We ran r²SCAN on Ni3Pt4B2 [C2/m] and found that its volume-normalized absorption cross section of a small nanosphere in water (400–700 nm) is 18 μm²/μm³ and its volume-normalized absorption cross section of a small nanosphere in water (700–1350 nm) is 3.9 μm²/μm³.

We ran r²SCAN+U+rVV10 on Rb2WBr6 [C2/m] and found that its Bader partial charge averaged over Rb sites is 0.87 e, its Bader partial charge averaged over W sites is 1.84 e and its Bader partial charge averaged over Br sites is -0.60 e.

When Zr2NiAs [P21/m] is calculated with r²SCAN, the lightness (L*) is 71, the colour parameter a* is 4, the b* value is -2 and the colour coordinate C* (CIELAB) is 5.

We ran r²SCAN on BaMnAgAs2 [I-4m2] and found that its cell volume per atom is 24 Å³/atom.